Computed values

Within HSE06 hybrid DFT, Mg/Ta co-substituted ZrO2 (monoclinic, P21/c) with cation fractions of 6.25% and 12.5%, respectively (zero stress, one Zr26Ta4Mg2O64 special quasirandom structure (SQS)) is found to have a mean static permittivity (at fixed strain) of 19.9, a lowest principal static permittivity (at fixed strain) of 16.7, a middle principal static permittivity (at fixed strain) of 20.5 and a highest principal static permittivity (at fixed strain) of 22.5.
Within HSE06 hybrid DFT, Y/W co-substituted ZrO2 (monoclinic, P21/c) with cation fractions of 6.25% and 3.12%, respectively (zero stress, one Zr29Y2WO64 special quasirandom structure (SQS)) is found to have a mean static permittivity (at fixed strain) of 19.9, a lowest principal static permittivity (at fixed strain) of 16.4, a middle principal static permittivity (at fixed strain) of 20.6 and a highest principal static permittivity (at fixed strain) of 22.6.